First-principles data

| Formula | Symmetry | System | Method | Remark | Result |
|---|---|---|---|---|---|
| elementary step CH3OH* + * → CH3O* + H* on Mo(110) | - | - | rev-vdW-DF2 | this method missed its lab check | activation barrier from the adsorbed reactant 0.25 eV; energy of the transition state relative to the gas-phase reactant -0.60 eV |
| zinc-blende SiGe | F-43m | interstitial Co, an ordered alloy, in its lowest form at each charge | HSE06 | not checked against measurements | change in formation energy at a hydrostatic volume change of -1.5% (charge +1, Fermi level at the valence band top) 47 meV; change in formation energy at a hydrostatic volume change of +1.5% (charge +1, Fermi level at the valence band top) -44 meV; change in formation energy at -2% biaxial strain in the (001) plane (charge +1, Fermi level at the valence band top) 181 meV; change in formation energy at +2% biaxial strain in the (001) plane (charge +1, Fermi level at the valence band top) 97 meV; change in formation energy at -1% strain under uniaxial stress along [110] (charge +1, Fermi level at the valence band top) 90 meV; change in formation energy at +1% strain under uniaxial stress along [110] (charge +1, Fermi level at the valence band top) 23 meV |
| Sc(CH3C(O)CHC(CH2)O)(acac)2 adsorbed on Sc/Si-terminated ScSi(010) (axes c < a < b) | - | acac: acetylacetonate | rev-vdW-DF2 | the program warned about an electronic state | shortest bond from adsorbate Sc to surface Si 2.84 Å; shortest bond from adsorbate Sc to surface Sc 3.36 Å; shortest bond from adsorbate C to surface Sc 2.46 Å; shortest bond from adsorbate O to surface Sc 2.03 Å; longest C-C bond length within the adsorbate 1.51 Å; longest Sc-O bond length within the adsorbate 2.29 Å |
| the gas-phase dissociative ionization e⁻ + SnCl2Br → SnClBr + Cl⁺ + 2 e⁻ | - | - | r²SCAN-D4//ωB97X-D3(BJ) | not checked against measurements | thermochemical threshold energy at 0 K 15.09 eV |
| reaction TiI4* + Si* → TiI3* + SiI* on Si-terminated TiSi(210) (axes b < c < a) | - | - | harmonic transition-state theory on RPBE//rev-vdW-DF2 | - | log10 of the forward rate constant in s⁻¹ (200 °C, per site at unit coverages) 8.7; log10 of the forward rate constant in s⁻¹ (300 °C, per site at unit coverages) 9.3; log10 of the forward rate constant in s⁻¹ (400 °C, per site at unit coverages) 9.7; log10 of the backward rate constant in s⁻¹ (300 °C, per site at unit coverages) 7.7 |
| a-In–Ga–Zn–O with cation ratio In:Ga:Zn = 3:1:2 | - | O atom (bonded to 2 In and 1 Zn at 1.88 to 2.10 Å), quenched sample no. 2, free of defects | HSE06 on r²SCAN geometries | such values missed their lab check; a learned potential made the glass | quadrupole coupling C_Q of ¹⁷O 5.18 MHz |
| the gas-phase protolysis RhCl(CO)2 + (CH3)2NNH2 → Rh(CH3N(CH3)NH)(CO)2 + HCl | - | - | PBE0-D3(BJ)//ωB97X-D3(BJ) | the same calculation in ωB97M-V missed its lab check on activation energies; the saddle lies below the separated products | activation enthalpy at 298 K (from separated reactants, singlet path) -54.6 kJ/mol |
| monoclinic HfO2 | P21/c, #14 | substitutional carbon on the oxygen site adjacent to an oxygen monovacancy, charge -1, spin 1/2, on the O site with 4 Hf at a mean 2.20 Å and the O site with 3 Hf at a mean 2.08 Å, about C1 symmetry, nucleus: O with 3 Hf at 2.05 to 2.14 Å, 3.61 Å from the atom with the most spin | HSE06 | - | isotropic ¹⁷O hyperfine coupling a -10.9 MHz; axial ¹⁷O hyperfine coupling b (A∥ = a + 2b) -2.70 MHz; quadrupole coupling eQVzz/h of ¹⁷O 0.84 MHz; field-gradient asymmetry η 0.55; net spin on the atom (in its Voronoi cell) 0.041 electrons; net s spin on the atom (in its PAW sphere) 0.001 electrons |
| gas-phase dissociative electron attachment e⁻ + Zr(OtBu)4 → Zr(OtBu)3 + OtBu⁻ | - | - | PBE0-D3(BJ)//ωB97X-D3(BJ) | not checked against measurements | thermochemical threshold energy at 0 K 3.21 eV |
| reaction of NH3 with SiF3–OSiH3 (model compound for SiO2) that cleaves the Si–O linkage in aqueous solution | - | 3 additional explicit H₂O, etchant at 1 mol L⁻¹, associative reaction path | ωB97M-V/C-PCM//B3LYP-D4 | this method missed its lab check; no saddle was found, so a constrained structure stands in for it | Gibbs energy of the first transition state relative to the separated reactants (Si-O forms, 25 °C) 34.0 kJ/mol |
| the gas-phase dissociation VO(NH2)2⁻ → VO(NH2)⁻ + NH2 | - | - | ωB97M-V//ωB97X-D3(BJ) | not checked against measurements | dissociation energy at 0 K 3.70 eV |
| Ru(0001)-p(2×2)-O (θ = 1/4, hcp sites) | - | surface Ru atom (bonded to H and 9 Ru; 1.2 Å below the adsorbate-free surface's top heavy atom) beside intact adsorbed SiHMe3, surface coverage 0.99 nm⁻² | r²SCAN on r²SCAN+rVV10 geometries | at best metastable, as a reacted form is lower | Bader charge of Ru (ground state) 0.03 e; Bader charge of Ru (with the core hole, counting its charge) -0.27 e |
| Me2AlCl adsorbed on the Si(100)-(2×1) surface with each dimer atom capped by one H | - | molecular adsorption, coverage 0.85 nm⁻² | r²SCAN+rVV10 | not checked against measurements | adsorption energy (against half a free [AlMe2Cl]2 molecule) 0.13 eV |
| perovskite BaTiO3 with 1 Ca for Ba in 8 formula units | - | stress-free, space group R3m, pseudocubic axes a ≤ b ≤ c | PBEsol on r²SCAN+rVV10 geometries | this method missed its lab check; functionals give different space groups | optical permittivity along a 5.97; optical permittivity along b 5.97; optical permittivity along c 5.97 |
| reaction RuI2(CO)3(g) → RuI2(CO)2(g) + CO(g) | - | - | B2GP-PLYP-D3(BJ)//ωB97X-D3(BJ) | not checked against measurements | bond dissociation energy at 0 K 1.31 eV |
| ordinary bond between two Si atoms close to where nitrided SiO2 meets the (001) face of silicon | - | 1.2 Å into the Si from interface 1, total charge 0, reaction: Si-Si + H2 → Si-H + H-Si | HISS + transition-state theory with a kT/h prefactor | one path at one site in one model; not checked against measurements | log10 of the zero-point-corrected forward rate per second (at 125 °C) -17.1; log10 of the zero-point-corrected forward rate per second (at 400 °C) -4.6; log10 of the zero-point-corrected reverse rate per second (at 125 °C) -4.4; log10 of the zero-point-corrected reverse rate per second (at 400 °C) 2.9 |
| RuAl(110) (clean surface) | - | surface Ru atom (bonded to H, 6 Al and 4 Ru; level with the adsorbate-free surface's top heavy atom; one of 2 alike) beside reacted SiH3 (split into SiH (on Ru) and 2 × H (on Ru)), surface coverage 1.00 nm⁻² | r²SCAN+rVV10 | other products may be lower | bond length Ru-H 1.86 Å; shortest bond length Ru-Al 2.56 Å; longest bond length Ru-Al 2.61 Å; shortest bond length Ru-Ru 2.95 Å; longest bond length Ru-Ru 3.01 Å |
| wurtzite-type ZnO with magnesium substituted on 41.7% of the cation sites | - | σ = 0, single SQS configuration, Zn28Mg20O48 | HSE06 on r²SCAN+rVV10 geometries | this method missed its lab check | computed band gap (counting any defect levels) 3.51 eV |
| amorphous Si2N2O with 1.7 NH2, 3.4 OH and 3.4 NH per nm² | - | reaction O-H* + MoOCl4 → O-MoOCl3* + HCl, 1.18 nm² cell, gas at 10 Pa | transition-state theory on r²SCAN+rVV10 | this method missed its lab check on sticking probabilities; its edge-sharing tetrahedra may be unusually reactive; one patch of a glass that a learned potential made; the slab has a lower form | Arrhenius activation energy of the reaction from the adsorbed state (250 °C) 0.33 eV; log10 of the prefactor of the reaction from the adsorbed state in s⁻¹ (250 °C) 11.6; log10 of the rate constant of the reaction from the adsorbed state in s⁻¹ (250 °C) 8.4; log10 of the reaction probability per collision (250 °C) 0.0 |
| a-SiO2 (normal density, bond-switching model) | - | one N2 molecule, at the saddle point of the hop through one cell's limiting aperture, a ring window of 7 Si and 7 O atoms, centered 2.38 Å from the closest atom of the undeformed glass, nearest contact N–O 2.53 Å | r²SCAN+rVV10 | the glass is a bond-switching model | Bader charge of the molecule -0.03 e; bond length in the molecule 1.113 Å; largest displacement of an atom of the glass 0.23 Å; strain energy of the glass 0.23 eV |
| NiSi(010) (clean surface, Pnma indexing, b = shortest axis) | - | C atom (bonded to 2 H and 2 C) of intact adsorbed EtCOOH, surface coverage 0.89 nm⁻² | r²SCAN on r²SCAN+rVV10 geometries | the thin slab distorts; the surface is metastable, as it has a lower form; at best metastable, as a reacted form is lower; a bond of the surface opens | Bader charge of C (ground state) 0.01 e; Bader charge of C (with the core hole, counting its charge) -1.07 e; adsorbate's gain of Bader electrons with the core hole (which overstates the charge transfer) 0.40 |
| Ti substituting for Si at the (113) twin boundary in C54 TiSi2 | - | one antisite atom per 0.72 nm², with a the shortest axis and c the longest | RPBE | not checked against measurements; the fracture surfaces are metastable | Rice-Wang change in the work of separation per antisite atom (negative if embrittling) (antisite atom left where the cleavage finds it) 0.64 eV |
| gas-phase ion-pair formation e⁻ + RuCpEt(CO)2 → RuCp(CO)2⁻ + C2H5⁺ + e⁻ | - | - | B2GP-PLYP-D3(BJ)//ωB97X-D3(BJ) | not checked against measurements | thermochemical threshold energy at 0 K 8.29 eV |
| Al3Sc | Pm-3m, #221 | substrate-free layer, 0.72 nm thick, parallel to the (110) plane, 5 atomic layers, Al-terminated on both sides, ordered N adlayer of 4.2 atoms/nm² on the top surface, T = 300 K, transport along [1-10] | PBEsol on rescaled r²SCAN geometries | not checked against measurements | ballistic conductance per width 3.83 G₀/nm; ballistic conductance per cross-sectional area 0.412 ×10¹⁵ S/m²; ratio to the bulk's ballistic conductance per area 0.715; ratio to the bulk's conductivity (at the same constant relaxation time) 0.333; ratio to the clean film's ballistic conductance (along the same crystal direction) 0.625 |